SrNbNO₂ (space group I4/mcm)
functional: MS2
energy relative to the Ima2 structure: 52.30 meV/atom

Pd₅Ag (space group C2/m)
functional: HSE06 hybrid DFT
volume: 15.4 Å³ per atom

calcium tin oxide (space group R3̄)
functional: HSE06 hybrid DFT
mean electron mass: 0.38 electron masses

C₁₀H₄Cl₂N₂S (space group P1̄), under 3 GPa pressure
functional: HSE06+D3
computed band gap: 2.02 eV